DFT results

Rb<sub>3</sub>Au<sub>3</sub>Sb<sub>2</sub> (R-3m) by r2SCAN -> calculated Kane energy parameter of the lowest vertical band-to-band transition 0.26 eV